ScNbB2 (Amm2)
functional: r2SCAN
formation energy: -0.66 eV per atom

HgIn2Se4 (P-4m2)
functional: HSE06+D3
formation energy: -0.43 eV per atom

RuIrBe2 (Fm-3m)
functional: r2SCAN
formation energy: -0.38 eV per atom

SrLaOs2N4 (P4/mmm)
functional: r2SCAN
formation energy: -0.73 eV per atom